DFT results

1T-hafnium(IV) telluride
functional: r2SCAN
remark: doubtful: it includes the strain energy of another functional's geometry
heat of formation: -0.99 eV/atom

Hf3S2Se3Te [Cm], 2D form, 1L nanosheet
functional: r²SCAN+SOC
remark: doubtful: it includes the strain energy of another functional's geometry
heat of formation: -1.52 eV/atom